DFT results

At the rVV10 level, rhombohedral In2 Pb1 S2 Te2 (R3m, No. 160) shows a volume of 28.6 Å³/atom.